AuCu2Zn in Pmm2, orthorhombic, (110) facet, film 8.7 angstroms in thickness by DFT-PBEsol (remark: doubtful) → DOS within ~0.2 eV of EF 0.316 states/eV per atom
RhCu4Al5, (110) film, parent-cubic {310} orientation, thickness of about 9 Å, with replacement of the outermost copper by nickel by hybrid DFT (HSE06) → DOS within ~0.2 eV of EF 0.326 states/eV per atom
Dy2Pd2Cd in P4/mbm by DFT (LDA) → DOS within ~0.2 eV of EF 6.843 states/eV per atom, near-EF spin polarization -92.53 %, largest on-site spin moment 4.674 μ_B
SnTe2 in P-3m1, trigonal by DFT-PBEsol → DOS within ~0.2 eV of EF 0.544 states/eV per atom, Fermi-surface average of vF 9.248 10⁵ m/s
Mg2Ga in R32, rhombohedral, (10-10) facet, film 6.2 angstroms in thickness by DFT-PBEsol → DOS within ~0.2 eV of EF 0.445 states/eV per atom
ordered LaIn0.25Ga0.75 in R-3m, rhombohedral, (11-20) facet, film 10.6 angstroms in thickness by DFT (r2SCAN) (remark: doubtful: the cells may differ in a second way, such as a distortion that only some of them made, so their differences needn't come from the stated change) → DOS within ~0.2 eV of EF 0.730 states/eV per atom
MgZrPd2 in Fm-3m, cubic by mBEEF → DOS within ~0.2 eV of EF 0.590 states/eV per atom, Fermi-surface average of vF 5.618 10⁵ m/s
HfNb2Ge in Cmcm, orthorhombic by DFT (r2SCAN) → DOS within ~0.2 eV of EF 0.574 states/eV per atom
CaMg6Zn6 in P6/mmm, (10-11) surface, 4.2 Å film by r²SCAN+D3(BJ)-ATM → DOS within ~0.2 eV of EF 0.520 states/eV per atom
Ca2AlF8 in C2/m, monoclinic, (100) facet, film 8.8 angstroms in thickness by WC → DOS within ~0.2 eV of EF 0.943 states/eV per atom
LaIrNi2 in R3m, rhombohedral, (11-20) facet, film 8.4 angstroms in thickness by rMS-RPBEl → DOS within ~0.2 eV of EF 1.108 states/eV per atom
Sc4AsTe4 in C2/m, monoclinic by hybrid DFT (HSE06) → DOS within ~0.2 eV of EF 0.270 states/eV per atom
FeIr2Rh in I-4m2, tetragonal, (100) facet, film 7.5 angstroms in thickness by DFT (r2SCAN) → DOS within ~0.2 eV of EF 0.974 states/eV per atom, near-EF spin polarization -5.07 %, largest on-site spin moment 3.341 μ_B
MgScAu2 in P63/mmc, (11-20) surface, 11.3 Å film by DFT (r2SCAN) → DOS within ~0.2 eV of EF 0.725 states/eV per atom
V7Ge in I4/mmm, tetragonal, (100) facet, film 6.3 angstroms in thickness by hybrid DFT (HSE06) → DOS within ~0.2 eV of EF 1.016 states/eV per atom
AgCu8 in R-3, rhombohedral, (10-11) facet, film 7.6 angstroms in thickness by DFT (r2SCAN) → DOS within ~0.2 eV of EF 0.317 states/eV per atom